When Heusler Co₂FeGe (110) is calculated with r2SCAN (remark: on (110), next to Co and Fe), the EFS(H₂O dissociation, adjacent fragments, r²SCAN) is -0.82 eV.